Computed values

| formula | case | functional | remark | quadrupole coupling C_Q of ¹⁷O [MHz] |
|---|---|---|---|---|
| non-crystalline InGaZnO$_4$ | O atom (bonded to 1 In and 2 Ga at 1.85 to 2.09 Å), no defects, quench #7 | LAK on r2SCAN geometries | such values missed their lab check; a learned potential made the glass | 6.72 |